Relaxed structures from a DFT study of these cases:
- a 2-atom Re cluster on Ta(110)
- a single Re adatom on Ta(110)
- a 3-atom Re cluster on Ta(110)
- a 4-atom Re cluster on Ta(110)
- a 5-atom Re cluster on Ta(110)
- a 6-atom Re cluster on Ta(110)

They can include metastable forms and reference structures, such as a clean host or a free molecule. Learned potentials proposed many of the starting structures, and made any amorphous part.

A slab (Re6Ta96), relaxed in r2SCAN+rVV10 with the first 48 atoms held:
102
Lattice="11.4114 -8.0691 0 7.6076 10.7588 0 0 0 25.5" pbc="T T F"
Ta 7.608 -5.379 2
Ta 10.46 -5.379 2
Ta 3.804 -2.69 2
Ta 6.657 -2.69 2
Ta 9.51 -2.69 2
Ta 12.362 -2.69 2
Ta 0 0 2
Ta 2.853 0 2
Ta 5.706 0 2
Ta 8.559 0 2
Ta 11.411 0 2
Ta 14.264 0 2
Ta 1.902 2.69 2
Ta 4.755 2.69 2
Ta 7.608 2.69 2
Ta 10.46 2.69 2
Ta 13.313 2.69 2
Ta 16.166 2.69 2
Ta 3.804 5.379 2
Ta 6.657 5.379 2
Ta 9.51 5.379 2
Ta 12.362 5.379 2
Ta 5.706 8.069 2
Ta 8.559 8.069 2
Ta 9.51 -6.724 4.329
Ta 5.706 -4.035 4.329
Ta 8.559 -4.035 4.329
Ta 11.411 -4.035 4.329
Ta 1.902 -1.345 4.329
Ta 4.755 -1.345 4.329
Ta 7.608 -1.345 4.329
Ta 10.46 -1.345 4.329
Ta 13.313 -1.345 4.329
Ta 0.951 1.345 4.329
Ta 3.804 1.345 4.329
Ta 6.657 1.345 4.329
Ta 9.51 1.345 4.329
Ta 12.362 1.345 4.329
Ta 15.215 1.345 4.329
Ta 2.853 4.035 4.329
Ta 5.706 4.035 4.329
Ta 8.559 4.035 4.329
Ta 11.411 4.035 4.329
Ta 14.264 4.035 4.329
Ta 4.755 6.724 4.329
Ta 7.608 6.724 4.329
Ta 10.46 6.724 4.329
Ta 6.657 9.414 4.329
Ta 7.634 -5.36 6.641
Ta 10.463 -5.364 6.632
Ta 13.304 -5.384 6.628
Ta 6.665 -2.662 6.636
Ta 9.514 -2.69 6.64
Ta 12.366 -2.684 6.636
Ta 2.843 -0.005 6.642
Ta 5.695 0.009 6.629
Ta 8.55 -0.009 6.633
Ta 11.422 -0.029 6.638
Ta 14.251 -0.037 6.632
Ta 10.429 2.639 6.561
Ta 4.75 2.698 6.631
Ta 7.585 2.692 6.65
Ta 13.33 2.686 6.625
Ta 16.165 2.689 6.601
Ta 9.508 5.387 6.597
Ta 12.399 5.435 6.57
Ta 3.788 -2.663 6.653
Ta 3.814 5.386 6.659
Ta 6.659 5.379 6.676
Ta 5.713 8.057 6.707
Ta 8.549 8.073 6.701
Ta 7.6 10.742 6.662
Ta 11.437 4.007 8.688
Ta 9.529 -6.721 8.896
Ta 14.236 -4.055 8.873
Ta 8.596 -4.018 8.931
Ta 11.412 -4.019 8.892
Ta 5.761 -3.873 8.94
Ta 10.508 -1.388 8.912
Ta 13.349 -1.399 8.938
Ta 1.887 -1.321 8.942
Ta 4.715 -1.25 8.91
Ta 7.603 -1.319 8.918
Ta 9.427 1.232 8.945
Ta 0.977 1.327 8.892
Ta 15.222 1.265 8.919
Ta 3.79 1.359 8.882
Ta 6.587 1.355 8.915
Ta 5.663 4.051 8.904
Ta 12.348 1.305 9.047
Ta 8.59 3.995 8.974
Ta 14.322 4.118 9.043
Ta 4.8 6.658 8.968
Ta 7.651 6.682 9.012
Ta 10.485 6.705 8.982
Ta 6.672 9.412 9.013
Re 10.675 2.806 10.747
Re 12.302 5.153 10.72
Re 16.088 2.612 10.765
Re 9.7 5.235 10.87
Re 13.604 2.63 10.977
Re 12.025 3.617 12.532

A slab (Re6Ta96), relaxed in RPBE with the first 48 atoms held:
102
Lattice="11.5673 -8.1793 0 7.7115 10.9058 0 0 0 25.8483" pbc="T T F"
Ta 7.712 -5.453 2.027
Ta 10.603 -5.452 2.027
Ta 3.856 -2.727 2.027
Ta 6.748 -2.727 2.027
Ta 9.64 -2.727 2.027
Ta 12.531 -2.727 2.027
Ta 0 0 2.027
Ta 2.892 0 2.027
Ta 5.784 0 2.027
Ta 8.676 0 2.027
Ta 11.567 0 2.027
Ta 14.459 0 2.027
Ta 1.928 2.727 2.027
Ta 4.82 2.727 2.027
Ta 7.712 2.727 2.027
Ta 10.603 2.727 2.027
Ta 13.495 2.727 2.027
Ta 16.387 2.727 2.027
Ta 3.856 5.452 2.027
Ta 6.748 5.452 2.027
Ta 9.64 5.452 2.027
Ta 12.531 5.452 2.027
Ta 5.784 8.179 2.027
Ta 8.676 8.179 2.027
Ta 9.64 -6.816 4.388
Ta 5.784 -4.09 4.388
Ta 8.676 -4.09 4.388
Ta 11.567 -4.09 4.388
Ta 1.928 -1.363 4.388
Ta 4.82 -1.363 4.388
Ta 7.712 -1.363 4.388
Ta 10.603 -1.363 4.388
Ta 13.495 -1.363 4.388
Ta 0.964 1.363 4.388
Ta 3.856 1.363 4.388
Ta 6.748 1.363 4.388
Ta 9.64 1.363 4.388
Ta 12.531 1.363 4.388
Ta 15.423 1.363 4.388
Ta 2.892 4.09 4.388
Ta 5.784 4.09 4.388
Ta 8.676 4.09 4.388
Ta 11.567 4.09 4.388
Ta 14.459 4.09 4.388
Ta 4.82 6.816 4.388
Ta 7.712 6.816 4.388
Ta 10.603 6.816 4.388
Ta 6.748 9.542 4.388
Ta 10.608 -5.421 6.646
Ta 7.707 10.874 6.646
Ta 12.531 -2.697 6.74
Ta 15.431 -2.711 6.739
Ta 2.91 -0.011 6.71
Ta 8.674 -0.01 6.746
Ta 11.567 0 6.735
Ta 14.451 -0.015 6.739
Ta 4.832 2.732 6.74
Ta 7.71 2.718 6.727
Ta 10.605 2.735 6.727
Ta 13.483 2.721 6.74
Ta 16.365 2.701 6.656
Ta 1.949 2.752 6.656
Ta 6.748 5.453 6.735
Ta 9.642 5.463 6.747
Ta 15.405 5.463 6.71
Ta 5.784 8.15 6.74
Ta 6.736 -2.716 6.787
Ta 9.631 -2.707 6.761
Ta 5.789 -0.007 6.773
Ta 12.526 5.46 6.773
Ta 8.684 8.16 6.761
Ta 11.579 8.168 6.787
Ta 9.645 -6.818 8.876
Ta 12.526 -6.815 8.875
Ta 10.564 -1.314 9.031
Ta 13.462 -1.342 9.04
Ta 6.797 1.346 9.015
Ta 9.663 1.376 8.989
Ta 12.507 1.375 9.032
Ta 5.808 4.078 9.032
Ta 8.652 4.077 8.989
Ta 11.518 4.107 9.015
Ta 4.854 6.795 9.04
Ta 7.751 6.767 9.03
Ta 8.655 -4.113 9.131
Ta 11.57 -4.049 9.077
Ta 4.83 -1.367 9.097
Ta 7.692 -1.354 9.059
Ta 1.948 -1.34 9.13
Ta 15.396 1.343 9.057
Ta 3.84 1.369 9.097
Ta 2.919 4.109 9.057
Ta 14.475 4.084 9.098
Ta 10.623 6.807 9.059
Ta 13.485 6.819 9.097
Ta 6.745 9.502 9.077
Re 13.317 -5.613 10.916
Re 16.566 2.884 10.916
Re 11.589 -7.984 10.953
Re 10.582 -5.647 10.953
Re 2.645 0.198 11.089
Re 15.671 5.253 11.09

A slab (Re6Ta96), relaxed in PBEsol with the first 48 atoms held:
102
Lattice="11.3674 -8.038 0 7.5783 10.7173 0 0 0 25.4016" pbc="T T F"
Ta 7.579 -5.358 1.992
Ta 10.42 -5.358 1.992
Ta 3.789 -2.68 1.992
Ta 6.631 -2.68 1.992
Ta 9.473 -2.68 1.992
Ta 12.314 -2.68 1.992
Ta 0 0 1.992
Ta 2.842 0 1.992
Ta 5.684 0 1.992
Ta 8.526 0 1.992
Ta 11.367 0 1.992
Ta 14.209 0 1.992
Ta 1.895 2.68 1.992
Ta 4.737 2.68 1.992
Ta 7.579 2.68 1.992
Ta 10.42 2.68 1.992
Ta 13.262 2.68 1.992
Ta 16.104 2.68 1.992
Ta 3.789 5.358 1.992
Ta 6.631 5.358 1.992
Ta 9.473 5.358 1.992
Ta 12.314 5.358 1.992
Ta 5.684 8.038 1.992
Ta 8.526 8.038 1.992
Ta 9.473 -6.698 4.312
Ta 5.684 -4.019 4.312
Ta 8.526 -4.019 4.312
Ta 11.367 -4.019 4.312
Ta 1.895 -1.34 4.312
Ta 4.737 -1.34 4.312
Ta 7.579 -1.34 4.312
Ta 10.42 -1.34 4.312
Ta 13.262 -1.34 4.312
Ta 0.947 1.34 4.312
Ta 3.789 1.34 4.312
Ta 6.631 1.34 4.312
Ta 9.473 1.34 4.312
Ta 12.314 1.34 4.312
Ta 15.156 1.34 4.312
Ta 2.842 4.019 4.312
Ta 5.684 4.019 4.312
Ta 8.526 4.019 4.312
Ta 11.367 4.019 4.312
Ta 14.209 4.019 4.312
Ta 4.737 6.698 4.312
Ta 7.579 6.698 4.312
Ta 10.42 6.698 4.312
Ta 6.631 9.378 4.312
Ta 10.419 -5.324 6.532
Ta 1.915 2.704 6.543
Ta 16.084 2.655 6.543
Ta 7.579 10.683 6.532
Ta 7.553 -5.342 6.591
Ta 9.461 -2.657 6.644
Ta 15.162 -2.665 6.622
Ta 12.311 -2.65 6.623
Ta 2.868 -0.017 6.591
Ta 8.523 -0.01 6.626
Ta 11.368 0 6.614
Ta 14.204 -0.015 6.622
Ta 4.751 2.684 6.62
Ta 7.577 2.672 6.607
Ta 10.421 2.687 6.607
Ta 13.248 2.675 6.621
Ta 6.63 5.359 6.614
Ta 9.475 5.369 6.626
Ta 5.687 8.009 6.623
Ta 8.538 8.016 6.644
Ta 6.617 -2.666 6.673
Ta 5.691 -0.009 6.657
Ta 12.307 5.368 6.657
Ta 11.382 8.025 6.672
Ta 9.477 -6.698 8.715
Ta 12.31 -6.699 8.714
Ta 9.495 1.351 8.838
Ta 8.503 4.008 8.838
Ta 11.37 -3.973 8.923
Ta 7.56 -1.325 8.913
Ta 10.38 -1.29 8.883
Ta 13.228 -1.319 8.894
Ta 3.781 1.349 8.932
Ta 6.683 1.323 8.866
Ta 15.127 1.316 8.902
Ta 12.291 1.351 8.882
Ta 2.871 4.042 8.903
Ta 5.707 4.008 8.882
Ta 11.316 4.036 8.866
Ta 14.217 4.01 8.932
Ta 7.618 6.648 8.883
Ta 4.77 6.679 8.894
Ta 10.439 6.684 8.913
Ta 6.628 9.332 8.924
Ta 8.508 -4.031 8.968
Ta 1.912 -1.327 8.967
Ta 4.747 -1.342 8.957
Ta 13.251 6.701 8.957
Re 13.088 -5.514 10.737
Re 16.279 2.834 10.737
Re 11.391 -7.85 10.775
Re 10.397 -5.545 10.775
Re 2.614 0.189 10.892
Re 15.386 5.169 10.892

A slab (Re6Ta96), relaxed in RPBE with the first 48 atoms held:
102
Lattice="11.5673 -8.1793 0 7.7115 10.9058 0 0 0 25.8483" pbc="T T F"
Ta 7.712 -5.453 2.027
Ta 10.603 -5.452 2.027
Ta 3.856 -2.727 2.027
Ta 6.748 -2.727 2.027
Ta 9.64 -2.727 2.027
Ta 12.531 -2.727 2.027
Ta 0 0 2.027
Ta 2.892 0 2.027
Ta 5.784 0 2.027
Ta 8.676 0 2.027
Ta 11.567 0 2.027
Ta 14.459 0 2.027
Ta 1.928 2.727 2.027
Ta 4.82 2.727 2.027
Ta 7.712 2.727 2.027
Ta 10.603 2.727 2.027
Ta 13.495 2.727 2.027
Ta 16.387 2.727 2.027
Ta 3.856 5.452 2.027
Ta 6.748 5.452 2.027
Ta 9.64 5.452 2.027
Ta 12.531 5.452 2.027
Ta 5.784 8.179 2.027
Ta 8.676 8.179 2.027
Ta 9.64 -6.816 4.388
Ta 5.784 -4.09 4.388
Ta 8.676 -4.09 4.388
Ta 11.567 -4.09 4.388
Ta 1.928 -1.363 4.388
Ta 4.82 -1.363 4.388
Ta 7.712 -1.363 4.388
Ta 10.603 -1.363 4.388
Ta 13.495 -1.363 4.388
Ta 0.964 1.363 4.388
Ta 3.856 1.363 4.388
Ta 6.748 1.363 4.388
Ta 9.64 1.363 4.388
Ta 12.531 1.363 4.388
Ta 15.423 1.363 4.388
Ta 2.892 4.09 4.388
Ta 5.784 4.09 4.388
Ta 8.676 4.09 4.388
Ta 11.567 4.09 4.388
Ta 14.459 4.09 4.388
Ta 4.82 6.816 4.388
Ta 7.712 6.816 4.388
Ta 10.603 6.816 4.388
Ta 6.748 9.542 4.388
Ta 13.487 -5.458 6.719
Ta 7.737 -5.436 6.731
Ta 10.606 -5.439 6.723
Ta 3.842 -2.699 6.743
Ta 6.757 -2.7 6.727
Ta 9.646 -2.727 6.73
Ta 12.535 -2.72 6.728
Ta 2.881 -0.005 6.733
Ta 5.773 0.009 6.719
Ta 8.668 -0.01 6.724
Ta 11.578 -0.027 6.731
Ta 14.444 -0.033 6.723
Ta 4.815 2.735 6.722
Ta 7.689 2.727 6.739
Ta 10.57 2.675 6.65
Ta 13.507 2.726 6.724
Ta 16.382 2.726 6.696
Ta 3.866 5.459 6.749
Ta 9.64 5.458 6.692
Ta 12.569 5.511 6.658
Ta 6.752 5.453 6.769
Ta 5.79 8.169 6.798
Ta 8.666 8.18 6.793
Ta 7.702 10.888 6.755
Ta 11.59 4.066 8.809
Ta 9.651 -6.815 9.018
Ta 8.711 -4.073 9.026
Ta 11.572 -4.079 8.998
Ta 14.435 -4.107 8.982
Ta 10.651 -1.405 9.013
Ta 13.531 -1.408 9.038
Ta 1.909 -1.344 9.043
Ta 4.785 -1.273 9.012
Ta 7.709 -1.339 9.026
Ta 0.984 1.345 8.998
Ta 15.425 1.288 9.047
Ta 3.839 1.379 8.99
Ta 6.682 1.369 9.016
Ta 5.747 4.102 9.009
Ta 5.835 -3.939 9.062
Ta 9.563 1.258 9.064
Ta 8.712 4.05 9.095
Ta 4.869 6.754 9.066
Ta 7.761 6.774 9.123
Ta 10.63 6.793 9.104
Ta 6.754 9.537 9.122
Ta 12.519 1.337 9.177
Ta 14.512 4.174 9.174
Re 16.301 2.651 10.918
Re 10.832 2.848 10.896
Re 12.464 5.218 10.872
Re 9.835 5.304 11.016
Re 13.802 2.674 11.142
Re 12.196 3.663 12.709

A slab (Re6Ta96), relaxed in PBEsol with the first 48 atoms held:
102
Lattice="11.3674 -8.038 0 7.5783 10.7173 0 0 0 25.4016" pbc="T T F"
Ta 7.579 -5.358 1.992
Ta 10.42 -5.358 1.992
Ta 3.789 -2.68 1.992
Ta 6.631 -2.68 1.992
Ta 9.473 -2.68 1.992
Ta 12.314 -2.68 1.992
Ta 0 0 1.992
Ta 2.842 0 1.992
Ta 5.684 0 1.992
Ta 8.526 0 1.992
Ta 11.367 0 1.992
Ta 14.209 0 1.992
Ta 1.895 2.68 1.992
Ta 4.737 2.68 1.992
Ta 7.579 2.68 1.992
Ta 10.42 2.68 1.992
Ta 13.262 2.68 1.992
Ta 16.104 2.68 1.992
Ta 3.789 5.358 1.992
Ta 6.631 5.358 1.992
Ta 9.473 5.358 1.992
Ta 12.314 5.358 1.992
Ta 5.684 8.038 1.992
Ta 8.526 8.038 1.992
Ta 9.473 -6.698 4.312
Ta 5.684 -4.019 4.312
Ta 8.526 -4.019 4.312
Ta 11.367 -4.019 4.312
Ta 1.895 -1.34 4.312
Ta 4.737 -1.34 4.312
Ta 7.579 -1.34 4.312
Ta 10.42 -1.34 4.312
Ta 13.262 -1.34 4.312
Ta 0.947 1.34 4.312
Ta 3.789 1.34 4.312
Ta 6.631 1.34 4.312
Ta 9.473 1.34 4.312
Ta 12.314 1.34 4.312
Ta 15.156 1.34 4.312
Ta 2.842 4.019 4.312
Ta 5.684 4.019 4.312
Ta 8.526 4.019 4.312
Ta 11.367 4.019 4.312
Ta 14.209 4.019 4.312
Ta 4.737 6.698 4.312
Ta 7.579 6.698 4.312
Ta 10.42 6.698 4.312
Ta 6.631 9.378 4.312
Ta 10.393 2.63 6.536
Ta 12.351 5.41 6.543
Ta 13.253 -5.364 6.601
Ta 7.602 -5.341 6.614
Ta 10.424 -5.344 6.605
Ta 3.771 -2.655 6.626
Ta 6.639 -2.654 6.611
Ta 9.477 -2.679 6.611
Ta 12.317 -2.675 6.607
Ta 2.831 -0.004 6.613
Ta 5.675 0.009 6.601
Ta 8.519 -0.009 6.608
Ta 11.379 -0.026 6.614
Ta 14.196 -0.035 6.609
Ta 4.731 2.688 6.602
Ta 7.557 2.684 6.623
Ta 13.28 2.677 6.607
Ta 16.103 2.678 6.58
Ta 3.798 5.366 6.63
Ta 9.466 5.37 6.575
Ta 7.569 10.699 6.636
Ta 6.632 5.361 6.652
Ta 5.692 8.029 6.684
Ta 8.511 8.042 6.677
Ta 11.388 3.996 8.65
Ta 11.371 -4.008 8.849
Ta 14.186 -4.033 8.831
Ta 0.97 1.321 8.85
Ta 3.773 1.355 8.839
Ta 9.494 -6.692 8.862
Ta 8.557 -4.001 8.881
Ta 5.732 -3.87 8.9
Ta 10.463 -1.378 8.865
Ta 13.293 -1.389 8.894
Ta 1.877 -1.317 8.896
Ta 4.699 -1.254 8.864
Ta 7.576 -1.315 8.875
Ta 9.398 1.24 8.903
Ta 6.567 1.35 8.868
Ta 15.157 1.261 8.882
Ta 5.644 4.033 8.861
Ta 8.55 3.983 8.934
Ta 4.781 6.636 8.919
Ta 10.442 6.685 8.944
Ta 12.305 1.306 9.019
Ta 14.266 4.1 9.012
Ta 7.624 6.656 8.973
Ta 6.642 9.374 8.977
Re 16.025 2.607 10.728
Re 10.633 2.796 10.713
Re 12.255 5.135 10.686
Re 9.667 5.209 10.837
Re 13.556 2.624 10.956
Re 11.968 3.61 12.502
